Crystal  Space group  System  Theory  Remark  Formation energy [eV]
In3Al2Sb5  Cm  neutral Al-on-In antisite (site 1 of 2), 30-atom cell, from the pure elements  GGA-PBEsol  -  -0.07
In5CuPd6  C2/m  neutral Cu antisite on the In site (site 1 of 3), 24-atom cell, from the pure elements  GGA-PBEsol  doubtful  0.84